tetragonal Nb5Ge3: calculated and measured properties

Lattice constant c
- calculated, BLYP: 5.255 Å
- calculated, vdW-DF-cx: 5.106 Å
- calculated, MS2: 5.106 Å
- calculated, PBE: 5.165 Å
- calculated, AM05: 5.09 Å
- calculated, HSE06+D3: 5.026 Å
- calculated, revPBE: 5.186 Å
- calculated, LDA: 5.061 Å
- calculated, PBE0: 5.12 Å
- calculated, r2SCAN-L: 5.149 Å
- calculated, r2SCAN: 5.14 Å
- calculated, PBEsol: 5.099 Å
- calculated, vdW-DF2: 5.3 Å
- calculated, HSE06: 5.094 Å
- lab: 5.135 Å (tetragonal, X-ray diffraction)

Band gap
- calculated, HSE12s: 0.00 eV
- calculated, PBE: 0.00 eV
- calculated, HSE06: 0.00 eV
- calculated, LDA (VWN): 0.00 eV
- calculated, r2SCAN+rVV10: 0.00 eV
- calculated, HSEsol: 0.00 eV
- calculated, LAK: 0.00 eV
- calculated, PBEsol: 0.00 eV
- calculated, rev-vdW-DF2: 0.00 eV
- calculated, MS2: 0.00 eV
- calculated, r2SCAN: 0.00 eV
- calculated, LDA: 0.00 eV
- calculated, SCAN: 0.00 eV
- calculated, BEEF-vdW: 0.00 eV
- lab: 0 eV (a metal, no gap)

Resistivity at 300 K
- calculated, r2SCAN: 34 μΩ cm
- lab: 118.2 μΩ cm (α, 298 K)

Lattice constant a
- calculated, r2SCAN+D4: 10.17 Å
- calculated, BEEF-vdW: 10.23 Å
- calculated, BLYP: 10.35 Å
- calculated, PBEsol: 10.12 Å
- calculated, r2SCAN: 6.686 Å
- calculated, MS2: 10.13 Å
- calculated, AM05: 10.11 Å
- calculated, HSE06: 10.15 Å
- calculated, B3LYP: 10.26 Å
- calculated, PBE: 6.707 Å
- calculated, PBE0: 10.15 Å
- calculated, vdW-DF2: 10.42 Å
- calculated, r2SCAN+D3: 10.14 Å
- calculated, LDA: 10.05 Å
- lab: 10.165 Å (tetragonal, X-ray diffraction)
- lab: 10.148 Å (α, Mo5Si3 type)
- lab: 10.14 Å (W5Si3 type)
- lab: 10.146 Å (W5Si3 type)

Density
- calculated, PBE: 8.37 g/cm³
- calculated, PBEsol: 8.68 g/cm³
- calculated, r2SCAN+rVV10: 8.49 g/cm³
- calculated, MS2: 8.64 g/cm³
- calculated, r2SCAN: 8.5 g/cm³
- lab: 8.55 g/cm³ (W5Si3 type, X-ray density)

Superconducting temperature
- calculated, r2SCAN: 0.59 K
- calculated, r2SCAN, by McMillan's formula: 0.66 K
- calculated, r2SCAN, by Allen and Dynes formula: 0.67 K
- lab: 1.02 K